When Mg2CdTe3 [Cc] is calculated with r²SCAN, the mean Te–neighbor distance (4 nearest neighbors) is 2.813 Å.

When Cd3ZnTe3S [Pmm2] is calculated with HSE, the mean Te–neighbor distance (4 nearest neighbors) is 2.792 Å.

When Cd2HgSe2Te [Cm] is calculated with r²SCAN, the mean Te–neighbor distance (4 nearest neighbors) is 2.819 Å.

When Be2Zn2Te3Se [C2] is calculated with HSE, the mean Te–neighbor distance (4 nearest neighbors) is 2.544 Å and the mean Se–neighbor distance (4 nearest neighbors) is 2.381 Å.

We ran r²SCAN on CdHg2ZnTe3S [Pm] and found that its mean Te–neighbor distance (4 nearest neighbors) is 2.780 Å and its mean S–neighbor distance (4 nearest neighbors) is 2.583 Å.

When Ag2Al2TeSe3 [C2] is calculated with r²SCAN, the mean Te–neighbor distance (4 nearest neighbors) is 2.691 Å and the mean Se–neighbor distance (4 nearest neighbors) is 2.543 Å.

We ran rVV10 on Mg6TeS5 [Cm] and found that its mean Te–neighbor distance (4 nearest neighbors) is 2.840 Å and its mean S–neighbor distance (4 nearest neighbors) is 2.482 Å.

We ran r²SCAN on Mg2HgZnTe3Se [Pm] and found that its mean Te–neighbor distance (4 nearest neighbors) is 2.765 Å and its mean Se–neighbor distance (4 nearest neighbors) is 2.609 Å.

When Cd4Hg2S3Te2Se [Cm] is calculated with r²SCAN, the mean Te–neighbor distance (4 nearest neighbors) is 2.796 Å and the mean Se–neighbor distance (4 nearest neighbors) is 2.680 Å.

We ran r²SCAN on Au2Ga2TeSe3 [C2] and found that its mean Te–neighbor distance (4 nearest neighbors) is 2.659 Å and its mean Se–neighbor distance (4 nearest neighbors) is 2.587 Å.

When Cu2ZnGeTe3S [Cm] is calculated with r²SCAN, the mean Te–neighbor distance (4 nearest neighbors) is 2.606 Å and the mean S–neighbor distance (4 nearest neighbors) is 2.314 Å.

When AgAlTeSe [Pm] is calculated with r²SCAN, the mean Te–neighbor distance (4 nearest neighbors) is 2.702 Å and the mean Se–neighbor distance (4 nearest neighbors) is 2.570 Å.

We ran GGA-PBEsol on Cd6S2Te3Se [Cm] and found that its mean Te–neighbor distance (4 nearest neighbors) is 2.772 Å and its mean Se–neighbor distance (4 nearest neighbors) is 2.640 Å.

When Cu2In2STe3 [C2] is calculated with r²SCAN, the mean Te–neighbor distance (4 nearest neighbors) is 2.707 Å.

We ran HSE on Mg2HgTe3 [Cc] and found that its mean Te–neighbor distance (4 nearest neighbors) is 2.813 Å.

We ran r²SCAN on Be4Te3O [Amm2] and found that its mean Te–neighbor distance (4 nearest neighbors) is 2.438 Å.

When MgCdZn2Te2Se2 [C2] is calculated with r²SCAN, the mean Te–neighbor distance (4 nearest neighbors) is 2.722 Å and the mean Se–neighbor distance (4 nearest neighbors) is 2.552 Å.

When Cu2CdSnTeS3 [Cm] is calculated with r²SCAN, the mean Te–neighbor distance (4 nearest neighbors) is 2.672 Å and the mean S–neighbor distance (4 nearest neighbors) is 2.419 Å.

When Cd3Te2Se [Cmc21] is calculated with r²SCAN, the mean Te–neighbor distance (4 nearest neighbors) is 2.837 Å.

We ran HSE on Cs2Li2Cd2TeSe3 [C2] and found that its mean Te–neighbor distance (4 nearest neighbors) is 2.845 Å and its mean Se–neighbor distance (4 nearest neighbors) is 2.675 Å.

When CdHgZn2Te4 [Cm] is calculated with HSE, the mean Te–neighbor distance (4 nearest neighbors) is 2.754 Å.

We ran HSE on Ir2P2TeS [P21] and found that its mean Te–neighbor distance (4 nearest neighbors) is 2.520 Å and its mean S–neighbor distance (4 nearest neighbors) is 2.435 Å.

When HgZn3SeTe2S [Pm] is calculated with HSE, the mean Te–neighbor distance (4 nearest neighbors) is 2.700 Å and the mean S–neighbor distance (4 nearest neighbors) is 2.452 Å.

When Hg6S2TeSe3 [P1] is calculated with r²SCAN, the mean Te–neighbor distance (4 nearest neighbors) is 2.819 Å.